AuIr on an a-SiO2 substrate | r²SCAN (remark: a learned potential made the glass) | effective work function 4.69 eV | work function of the parted electrode 5.02 eV | unrelaxed work of separation 0.094 J/m²
V3Hf on an a-ZrO2 substrate | r²SCAN (remark: a learned potential made the glass; this method failed a lab check: effective work function on HfO₂) | effective work function 3.73 eV
V3Ni on an a-Al2O3 substrate | r²SCAN (remark: a learned potential made the glass; this method failed a lab check: effective work function on HfO₂) | effective work function 4.05 eV
Ru3Ga on an a-Al2O3 substrate | r²SCAN (remark: a learned potential made the glass; this method failed a lab check: effective work function on HfO₂) | effective work function 4.33 eV